At the DFT-r2SCAN level, Ga7Ta8ReF48 (P1) (remark: the magnetic order is undecided) shows a magnetic moment per atom of 0.06 μ_B/atom.
At the DFT-r2SCAN level, MgCdZn2Te4 (I-4) shows a compression modulus of 44 GPa.
At the DFT-r2SCAN level, NaInSi2O6 pyroxene shows an optical dielectric constant calculated with r2SCAN of 2.87.
At the DFT-HSE06 level, ordered CuTe0.75S0.25 (Pmn2_1) shows a formation energy of -0.13 eV per atom.
According to RPBE, the (010) surface of Dy3Ni3Cu (Cmcm) (slab: large) has an E_ads(S) from RPBE of -2.67 eV.
According to DFT-r2SCAN, HgS2O7 (P2_1/c) has a magnetic moment per atom of 0.00 μ_B/atom.
At the r2SCAN+U level, Lu7FeW8O32 (P1) shows a mean atomic volume of 11.8 A^3/atom.
At the DFT-r2SCAN level, Ca2Rh12Sb7 (P-6) shows a compression modulus of 148 GPa.
At the r2SCAN0 level, Sc8OsSi7O28 (Cm) shows a computed electronic band gap of 3.79 eV.
At the DFT-r2SCAN level, NaSrHfNbO6 (F-43m) shows a computed electronic band gap of 3.03 eV.
According to DFT-r2SCAN, CrTi3V8O28 (R-3) has a max. atomic moment of 1.59 μ_B, a saturation magnetization of 0.00 T and an energy advantage of parallel spin alignment over the best alternative arrangement of -1 meV per magnetic atom.
According to the study of a defect in HSE06 (with r2SCAN's lattice and size correction), Ti incorporated on the Ga sublattice (Ti(Ga)) in Lu3Ga5O12 (lutetium gallium garnet) (Ia-3d) has a donor level below the CBM (HSE06) of 1.28 eV and a min(ET − EV, EC − ET) for the deepest defect level in HSE06 of 1.28 eV.
According to the study of doping limits (r2SCAN, against HSE06's band edges), PrAsTe (Pnma) has an E_CBM − E_pin for n-type doping of -0.689 eV and a p-type Fermi-level pinning energy above the valence-band maximum of -0.43 eV.
According to the study of doping limits (r2SCAN, against HSE06's band edges), LiMg2InTe4 (I-42m) has an E_CBM − E_pin for n-type doping of 0.75 eV, a p-type Fermi-level pinning energy above the valence-band maximum of 0.85 eV and a lesser of the p-type doping limit above EV and the n-type doping limit below EC of 0.75 eV.
At the DFT-HSE06 level, cubic double perovskite barium magnesium tungstate shows a smallest HSE06 direct gap between the first and second conduction bands near the band edge (up to 5 eV) of 0.67 eV.
According to r2SCAN+rVV10, YCoZn11 (C2/m) has a formation energy of -0.20 eV per atom.
At the DFT-r2SCAN level, Zr7Ta8CuC16 (P-1) shows a magnetic moment per atom of 0.00 μ_B/atom.
According to DFT-PBEsol, the (112) surface of Zr2Au3 (P4/nmm) has a surface energy γ of 1.69 J/m2.
According to DFT-PBEsol, Ti2SiC MAX phase has a compression modulus of 179 GPa.
At the DFT-r2SCAN level, Gd2OSe2 (Pnma) shows a formation energy of -2.74 eV per atom.
According to DFT-HSE06, ZnInPSe (R3m) has a computed min. direct gap of 1.76 eV.
In the lab, YB6 (Pm-3m) shows a Young's modulus of 383 GPa. According to r2SCAN+rVV10, YB6 (Pm-3m) has a rigidity modulus of 87 GPa and a Young's modulus E of 224 GPa.
At the DFT-r2SCAN level, Rb3GeO3(NH2) (P-1) shows a self-trapped hole level depth of 2.02 eV and an EST(h⁺) of 0.814 eV.
At the r2SCAN+rVV10 level, the (123) surface plane of AgCuHgSnTe4 (I-4) shows a surface energy γ of 0.45 J/m2.